Computed values

Calculations on copper magnesium tin sulfide [P-3m1] (at 2 GPa) with CHGNet 0.3.0 (machine-learned potential) yield an atomic volume of 21.7 Å^3/atom. With DFT (PBE), we obtain for hcp V [P63/mmc] a volumetric mass density of 6.079 g/cm³, an average nearest-neighbor distance ⟨d_NN⟩ of 2.620 Å, a lattice parameter along the a axis of 2.620 Å, a unit cell dimension c of 4.681 Å and an avg. NN distance at the V site (12 neighbors) of 2.703 Å. As measured, V (cubic, Im-3m) has a density of 6110 kg/m³, or 6.11 g/cm³ (298 K). Calculations on CsKCrF₆ [F-43m] (at the lattice parameters of CsKMoF₆) with DFT-LDA yield a total magnetic moment per atom of 0.22 Bohr magnetons per atom. With EAM (force field), we obtain for WMo [Cmmm] (+1.6% isotropic strain within the (100) plane) a strain energy E_s of 13.41 meV atom⁻¹ and an avg. in-plane stress (+ = tension) of 8.315 GPa. With DFT (PBEsol), we obtain for GeSiO₄ [Pmn2₁] a reciprocal of the direction-averaged inverse hole effective mass of 1.271 m0. With GLLB-SC, we obtain for a sheet of MoSeTe a CBM effective mass of 0.59 m0. With DFT (PBE), we obtain for TiNbGe₂ [Cmmm] (-1% isotropic strain within the (001) plane) an electronic DOS in a window of about ±0.2 eV centered on the Fermi energy of 0.555 states/eV per atom, an average band velocity magnitude at E_F of 4.107 10⁵ m/s, a strain energy E_s of 1.728 meV atom⁻¹ and an avg. in-plane stress (+ = tension) of -1.693 GPa. Calculations on MoSb₂ [Pnnm] (at the lattice parameters of CrSb₂) with DFT (PBE) yield an average nearest-neighbor distance ⟨d_NN⟩ of 2.679 Å and an avg. NN distance at the Mo site (6 neighbors) of 2.688 Å.